Calculations on CaFr2H4 (I4/mmm, tetragonal) (T/K = 300) with r2SCAN yield a 3rd-order/2nd-order force ratio in percent for thermal displacements with classical statistics of 25, a 4ph percentage of the scattering rate of heat-carrying modes of 12 and a coherence contribution to lattice thermal conductivity in percent of 6.
Calculations on CuS8Sc5 (F-43m, cubic) (T/K = 600) with r2SCAN yield a 3rd-order/2nd-order force ratio in percent for thermal displacements with classical statistics of 28, a 4ph percentage of the scattering rate of heat-carrying modes of 14 and a coherence contribution to lattice thermal conductivity in percent of 17.
With r2SCAN, we obtain for FK5O16Pr4Si4 (I-4, tetragonal) (T/K = 300) a 3rd-order/2nd-order force ratio in percent for thermal displacements with classical statistics of 15, a 4ph percentage of the scattering rate of heat-carrying modes of 6 and a coherence contribution to lattice thermal conductivity in percent of 18.
With r2SCAN, we obtain for hafnium germanate (I41/amd, tetragonal) (T/K = 600) a 3rd-order/2nd-order force ratio in percent for thermal displacements with classical statistics of 18, a 4ph percentage of the scattering rate of heat-carrying modes of 9 and a coherence contribution to lattice thermal conductivity in percent of 9.